formula & space group & theory & result \\
\hline
Ca3YZr2N6 & C2/m, No. 12 & r2SCAN & absorptive part of the interband relative permittivity at 0.5 eV 19; absorptive part of the interband relative permittivity at 0.75 eV 9.5; absorptive part of the interband relative permittivity at 1 eV 2.4; absorptive part of the interband relative permittivity at 1.25 eV 1.4; absorptive part of the interband relative permittivity at 1.5 eV 0.82; absorptive part of the interband relative permittivity at 2 eV 4.3 \\
La2NiCu5 & Cmcm, No. 63 & r2SCAN & absorptive part of the interband relative permittivity at 0.5 eV 95; absorptive part of the interband relative permittivity at 0.75 eV 58; absorptive part of the interband relative permittivity at 1 eV 40; absorptive part of the interband relative permittivity at 1.25 eV 31; absorptive part of the interband relative permittivity at 1.5 eV 27; absorptive part of the interband relative permittivity at 2 eV 17 \\
Sc3CoRu2Sn3 & P-62m & r2SCAN & absorptive part of the interband relative permittivity at 3 eV 17; absorptive part of the interband relative permittivity at 5 eV 9.2 \\
ordered Hf0.5Ti1.5Ru & P4/mmm, No. 123 & r2SCAN & absorptive part of the interband relative permittivity at 0.5 eV 61; absorptive part of the interband relative permittivity at 0.75 eV 40; absorptive part of the interband relative permittivity at 1 eV 32; absorptive part of the interband relative permittivity at 1.25 eV 34; absorptive part of the interband relative permittivity at 1.5 eV 33; absorptive part of the interband relative permittivity at 2 eV 28 \\